First-principles data

rev-vdW-DF2 predicts that the reaction SiH3CH3* → SiH2CH3* + H* on Si-terminated tetragonal MoSi2(112) precovered with 4.0 PF3 per nm² (periodic surface cell of 1.24 square nanometres) (remark: this method missed its lab check on clean surfaces' barriers; the layer has a lower arrangement that the search missed; the surface itself rearranges; counts from the reactant's rearranged layer; the top may be too high, as its layer is in a higher form than the reactant's; the search may have missed a lower arrangement of the layer; only an estimate, as no saddle converged) has an energy of the transition state relative to the gas-phase reactant of 0.44 eV. r2SCAN+rVV10 predicts that single Ca atom on S-deficient freestanding monolayer 1T-SnS2, one S atom removed from the top surface (remark: not checked against measurements; a trap on the path costs more to leave; from below, a trap on the path costs more to leave) has a barrier to pass through the sheet from where it lands (from above) of 1.25 eV and a barrier to pass through the sheet from where it lands (from below) of 1.72 eV. rev-vdW-DF2 gives SiH2CH3* on Si-terminated tetragonal WSi2(112) precovered with 14.5 Si*/nm² (periodic surface cell of 1.24 square nanometres) (remark: the search may have missed a lower arrangement of the layer) a net Bader charge on the adsorbate of 0.13 e, a work function change on adsorption of -0.24 eV and a highest harmonic wavenumber of the adsorbate of 3016 cm-1. r2SCAN+rVV10 predicts that EtOH adsorbed on fluorinated anatase TiO2(001), with 4.7 terminal F per nm² (adsorbed as the whole molecule, 0.78 per square nanometre) (remark: the real surface's reconstruction is left out) has a deformation energy of the surface of 0.80 eV, a deformation energy of the adsorbate of 0.10 eV, an interaction energy of the deformed adsorbate and surface of -2.24 eV and a nonlocal dispersion term of the adsorption energy of -0.29 eV. PBEsol ΔSCF on r2SCAN+rVV10 geometries predicts that a surface Co atom (bonded to 7 Si, and to Br of the adsorbate; 0.5 Å below the adsorbate-free surface's top heavy atom; one of 2 alike) beside reacted SiBr4 (split into Br2Si (on Co and Si) and 2 × Br (on Co and Si)) on clean Si-Co-Si trilayer-terminated CoSi2(111) (surface concentration Γ = 0.91 nm⁻²) (remark: its lab check passed, but had no case like this; other products may be lower) has a core-level Co 2p3/2 binding-energy shift (relative to the substrate's own line) of -0.25 eV. RPBE//r2SCAN+rVV10 predicts that the reaction Hf* + 4 F* + 4 SiI4(g) → Hf vacancy + HfI4(g) + 4 SiFI3(g) at a top Hf atom (originally bonded to 6 F) on HfOF2 (amorphous) (in-plane supercell area: 1.39 nm2) (remark: r2SCAN+rVV10 missed its lab check on which materials etch; one site of one small amorphous model) has an overall reaction energy per atom removed of 0.31 eV. CCSD(T)//ωB97X-D3(BJ) gives the gas-phase ligand exchange Sn(CH3)4 + Si2H6 → SnH(CH3)3 + CH3SiH2SiH3 (remark: not checked against measurements; its basis overbinds saddles with such heavy atoms, so the barrier is probably too low) an activation enthalpy at 298 K (from separated reactants, singlet path) of 246.3 kJ/mol. r2SCAN on HSE06 geometries predicts that strontium on the hafnium site in ferroelectric orthorhombic hafnium(IV) oxide (charge -1, spin 1/2, about C1 symmetry, nucleus: Hf with 7 O at 2.01 to 2.32 Å, 2.08 Å from the atom with the most spin) (remark: this charge is never the stable one; the electron may be partly the host's own) has a net spin on the atom (in its Voronoi cell) of -0.011 electrons. rev-vdW-DF2 predicts that an ordered monolayer of the sulfonic acid C6H6O3S (R-SO3H → RSO3* + ½ H2, R = phenyl) on clean Ir(111) (2-molecule cell, 4.49 molecules/nm²) has a mean number of bonds to the surface of 3 per molecule and a mean bond length from the molecule's O to the surface's Ir of 2.25 Å. PBEsol gives the band of the O-H stretch of hydrogen-bonded OH bonded to two Al (one mode per cell) at the reacting site before the step O-H* + Si(nPr)Cl3 → O-Si(nPr)Cl2* + HCl on (0001)-oriented α-Al2O3 with a hydroxylated surface (15.3 bridging OH sites/nm²) (slab model with a cell area of 1.4 nm²) a mean length of the stretching bonds of 0.989 Å. r2SCAN+rVV10 gives a free-standing (011) film of 8 cation layers cut from polar orthorhombic (Pca21) Hf0.5Zr0.5O2 (polar axis c, Hf and Zr in alternate planes, at +1.5% biaxial strain, bare) (remark: not checked against measurements; it may have no barrier to the lower form; only metastable) a mean bond length in cation layer 7 (counted from the polarization's positive face) of 2.135 Å and a mean bond length in cation layer 8 (counted from the polarization's positive face) of 2.087 Å. optB88-vdW//rev-vdW-DF2 gives bond scission in CH2CHCHN(CH2)CH2* to give CH2NCH2* and CH2CHCH* on Si-terminated NiSi2(111) with a pre-existing O adlayer of 7.8 atoms per nm² (periodic surface cell of 1.15 square nanometres) (remark: the same calculation in rev-vdW-DF2 missed its lab check on clean surfaces' barriers; the surface itself rearranges; the layer rearranges into a lower form than its reference; an adsorbed state may be short-lived; the layer has a lower arrangement that the search missed; counts from the reactant's rearranged layer; the search may have missed a lower arrangement of the layer; may include a further rebuilding of the surface) an activation barrier from the adsorbed reactant of 1.57 eV. G0W0@ωB97X-D3(BJ)//ωB97X-D3(BJ) gives gaseous Sn(OH)(dmap) (name: (1-dimethylamino-2-propoxo)(hydroxo)tin) (remark: not checked against measurements) a binding energy of occupied level 20 (counted from the highest, with levels of like energy grouped) of 23.7 eV, a binding energy of occupied level 21 (counted from the highest, with levels of like energy grouped) of 24.1 eV, a binding energy of occupied level 22 (counted from the highest, with levels of like energy grouped) of 28.9 eV, a binding energy of occupied level 23 (counted from the highest, with levels of like energy grouped) of 28.9 eV and a binding energy of occupied level 24 (counted from the highest, with levels of like energy grouped) of 29.8 eV. HSE06 on r2SCAN geometries predicts that an In atom (bonded to 5 O and 1 H; to 6 O without the defect; 2.25 Å from the defect) at an O vacancy with one H 3.4 Å away (charge -1; as H on metal; the missing O was bonded to 3 In and 1 Ga; the metals nearest to the vacant site are Ga at 1.5 Å, Zn at 1.9 Å, Ga at 2.2 Å, Zn at 3.2 Å and Ga at 3.3 Å) in InGaZnO4 in the amorphous state (remark: such values missed their lab check, which had only other elements; a learned potential made the glass; metals trap two of the electrons, and in HSE06 such forms are almost never as stable as charge +1) has a quadrupole coupling C_Q of ¹¹⁵In of 90 MHz. r2SCAN+rVV10 gives polar Pca2₁ HfO2 with cation-site fractions of 6.25% Sc and 3.12% Mo (σ = 0, Hf29Sc2MoO64 SQS (one configuration), lowest path found for P reversal of 32 f.u., no constraint on the path) a volume per cation site (at the transition state) of 32.74 Å³ and a calculated band gap (at the transition state) of 2.1 eV. r²SCAN gives Cr on Zr's site in ZrSiO4 (space group I41/amd) a local moment on the Cr atom (charge 0, in its PAW sphere) of 1.99 μB, a local moment on the Cr atom (charge -1, in its PAW sphere) of 2.68 μB and a local moment on the Cr atom (charge -2, in its PAW sphere) of 3.42 μB.